{"compound": "4H-silicon carbide", "system": "Zn_Si, polytype 4H, h site of the Si sublattice, defect charge -1, spin moment 1 μB", "method": "HSE06 hybrid DFT", "remark": "its small supercell probably lowers the symmetry; rough, as its electronic state depends on the k-points", "minimum zinc–carbon separation r_min [Å]": 2.00, "spring constant for stretching between zinc and the closest carbon atom [eV/Å²]": 7.7, "distance between Zn and its 2nd closest neighboring C atom [Å]": 2.03, "Zn–C stretching force constant for the 2nd nearest C atom [eV/Å²]": 5.2, "d(Zn–C) for the 3rd nearest C atom [Å]": 2.04, "Zn–C bond-stretching force constant k (3rd closest C atom) [eV/Å²]": 4.2}